DFT results

Formula; Case; Functional; Remark; Result
polar orthorhombic (Pca21) ZrO2 with Sc on 6.25% of the cation sites and compensating vacancies on 1.56% of the O sites; (001) film at -3% biaxial strain, one quasi-random Zr30Sc2O63 cell, uniform polarization reversal with the polar and spacer layers swapping roles; LDA; not checked against measurements; "activation barrier for ferroelectric switching 33.3 meV per formula unit; ΔE(reversed − initial), same dopant site occupancy 20.4 meV per formula unit; spontaneous polarisation along c, taken as half the switched charge 58.5 μC cm⁻²"
Mg-substituted wurtzite ZnO (66.7% cation-site substitution); (0001) film, in-plane biaxial strain 0%, a single quasi-random Mg32Zn16O48 configuration, best (lowest) unconstrained path found for reversing P in 48 f.u.; r2SCAN+rVV10; not checked against measurements; activation barrier for ferroelectric switching 59.2 meV per formula unit
polar Pca2₁ phase of Hf0.5Zr0.5O2 with 12.5 cat.% Bi and compensating vacancies on 3.12% of O sites; no applied stress, Hf14Zr14Bi4O62 quasirandom supercell (one configuration), homogeneous reversal via polar-spacer layer interchange; HSE06 on r2SCAN+rVV10 geometries; not checked against measurements; activation barrier for ferroelectric switching 31.1 meV per formula unit
polar orthorhombic (Pca21) HfO2 with Ti on 6.25% of the cation sites; (111) epitaxial film, biaxial strain of 0%, alloy modelled by one Hf30Ti2O64 SQS, spatially uniform switching via a tetragonal structure; r²SCAN; "not checked against measurements; the tetragonal structure is distorted"; "activation barrier for ferroelectric switching 76.1 meV per formula unit; ΔE(reversed − initial), same dopant site occupancy 2.1 meV per formula unit; spontaneous polarisation along c, taken as half the switched charge 51.4 μC cm⁻²"